Calculated properties

PBE+D3(BJ) run on SnSiS2Se2 (space group Pm), neutral S vacancy (next to 2 Si and 1 Sn), 24-atom cell finished: mean outward displacement of first-shell atoms from the defect site = -0.100 Å, largest displacement of a host atom = 1.325 Å
PBE run on KSn2Br5 (space group I4/mcm, tetragonal), neutral Sn-site vacancy (V_Sn), supercell size: 32 atoms finished: mean outward displacement of first-shell atoms from the defect site = 0.091 Å, largest displacement of a host atom = 1.125 Å
PBEsol run on nickel disilicide (NiSi2) (space group Fm-3m, cubic), neutral antisite Ni on the Si sublattice (Ni_Si), supercell size: 24 atoms finished: mean outward displacement of first-shell atoms from the defect site = 0.098 Å, largest displacement of a host atom = 0.120 Å
PBEsol run on ordered Ge0.5Si0.5O2 (space group P21/c, monoclinic), neutral Ge-site vacancy (V_Ge), supercell size: 36 atoms finished: mean outward displacement of first-shell atoms from the defect site = 0.088 Å, largest displacement of a host atom = 0.181 Å
LDA run on In4GaAlAs6 (space group P1, triclinic), neutral In-site vacancy (V_In) (site 2 of 4), supercell size: 36 atoms finished: mean outward displacement of first-shell atoms from the defect site = -0.416 Å, largest displacement of a host atom = 0.513 Å
r²SCAN run on ThSbTe (space group P4/nmm, tetragonal), neutral antisite Te on the Th sublattice (Te_Th), supercell size: 24 atoms finished: mean outward displacement of first-shell atoms from the defect site = 0.084 Å, largest displacement of a host atom = 0.151 Å
r²SCAN run on ordered Hf0.25Ti0.25Zr0.5O2 (space group I-42m, tetragonal), neutral O-site vacancy (V_O) (3-fold site), supercell size: 24 atoms finished: mean outward displacement of first-shell atoms from the defect site = -0.013 Å, largest displacement of a host atom = 0.209 Å
r²SCAN run on Y2AlSi2 (space group C2/m, monoclinic), neutral Si-site vacancy (V_Si), supercell size: 35 atoms finished: mean outward displacement of first-shell atoms from the defect site = 0.005 Å, largest displacement of a host atom = 0.043 Å